Simulation summary

Cd4GeO8Sn [C2/m, #12], neutral H interstitial (H_{i}), 28-atom cell by r2SCAN -> largest displacement magnitude among host-lattice atoms 0.357 Å
La-Sc-Ni compound LaScNi10 [Pmmm, #47], neutral C interstitial (C_{i}), 24-atom cell by r2SCAN -> largest displacement magnitude among host-lattice atoms 0.494 Å
niobium sulfide Nb5S2 [P-1, #2], neutral S-on-Nb antisite defect (S_{Nb}) (13-fold site), 28-atom cell by r2SCAN -> largest displacement magnitude among host-lattice atoms 0.476 Å
GeN2Sr [P21/c, #14], neutral Li interstitial (Li_{i}), 32-atom cell by HSE06 -> largest displacement magnitude among host-lattice atoms 0.590 Å
scandium rhodium boride Sc2Rh6B [Fm-3m, #225], neutral native B interstitial (B_{i}), 36-atom cell by r2SCAN -> largest displacement magnitude among host-lattice atoms 0.303 Å
calcium lanthanum gallium silicide CaLaGaSi [Amm2, #38], neutral native Si interstitial (Si_{i}), 28-atom cell by r2SCAN -> largest displacement magnitude among host-lattice atoms 0.590 Å
BaSrMn2O5 [P4/mmm], neutral Sr interstitial, 36-atom cell by r2SCAN (remark: not the ground state) -> largest displacement magnitude among host-lattice atoms 1.153 Å
C3Ge4Si5 [P3m1, #156], neutral Si vacancy (V_{Si}) (site 4 of 5), 48-atom cell by r2SCAN -> largest displacement magnitude among host-lattice atoms 1.833 Å
Hf3S6Se2Zr [Pm, #6], neutral native S interstitial (S_{i}), 24-atom cell by r2SCAN+D3(BJ) -> largest displacement magnitude among host-lattice atoms 1.008 Å
lanthanum manganese aluminum carbide LaMn2Al2C [P4/mmm, #123], neutral Mn vacancy (V_{Mn}), 24-atom cell by r2SCAN -> largest displacement magnitude among host-lattice atoms 0.542 Å
Mg2Cd2S3Se [Cm], neutral Mg interstitial, 32-atom cell by r2SCAN -> largest displacement magnitude among host-lattice atoms 0.861 Å
rubidium sodium iridium fluoride RbNaIrF6 [P312, #149], neutral H interstitial (H_{i}), 27-atom cell by r2SCAN -> largest displacement magnitude among host-lattice atoms 0.983 Å
barium scandium tin oxide Ba2ScSnO6 [Fm-3m, #225], neutral H interstitial (H_{i}), 30-atom cell by r2SCAN -> largest displacement magnitude among host-lattice atoms 0.247 Å
Pb8S3Se3Te2 [Pm, #6], neutral F interstitial (F_{i}), 32-atom cell by r2SCAN (remark: doubtful: the cells may differ in a second way, such as a distortion that only some of them made, so their differences needn't come from the stated change) -> largest displacement magnitude among host-lattice atoms 0.390 Å
AsCa3P2 [P-62m, #189], neutral P vacancy (V_{P}), 36-atom cell by r2SCAN -> largest displacement magnitude among host-lattice atoms 0.198 Å
HfSn3S7Se [R3m], neutral Sn interstitial, 24-atom cell by r2SCAN -> largest displacement magnitude among host-lattice atoms 0.278 Å
AuC2PTa4 [P-6m2, #187], neutral C-on-Au antisite defect (C_{Au}), 32-atom cell by r2SCAN -> largest displacement magnitude among host-lattice atoms 0.123 Å
cobalt aluminum germanide Co2AlGe2 [P-3m1, #164], neutral N interstitial (N_{i}), 30-atom cell by PBEsol -> largest displacement magnitude among host-lattice atoms 0.450 Å
Nb-Ru-Ni-Al compound NbRu5NiAl5 [I-4m2, #119], neutral N interstitial (N_{i}), 24-atom cell by r2SCAN -> largest displacement magnitude among host-lattice atoms 0.336 Å
C4Si3Ti [Amm2, #38], neutral Li interstitial (Li_{i}), 64-atom cell by r2SCAN -> largest displacement magnitude among host-lattice atoms 0.104 Å
rubidium platinum sulfide Rb2Pt3S4 [Fmmm, #69], neutral native S interstitial (S_{i}), 36-atom cell by r2SCAN -> largest displacement magnitude among host-lattice atoms 0.832 Å
calcium silver germanide Ca4Ag3Ge [R-3m, #166], neutral B interstitial (B_{i}), 32-atom cell by r2SCAN -> largest displacement magnitude among host-lattice atoms 0.312 Å
rubidium magnesium iridium chloride RbMgIrCl6 [P312, #149], neutral H interstitial (H_{i}), 27-atom cell by r2SCAN -> largest displacement magnitude among host-lattice atoms 1.099 Å
WSSe [Pmma], neutral Se interstitial, 24-atom cell by r2SCAN+D3(BJ) (remark: doubtful: the cells may differ in a second way, such as a distortion that only some of them made, so their differences needn't come from the stated change) -> largest displacement magnitude among host-lattice atoms 0.989 Å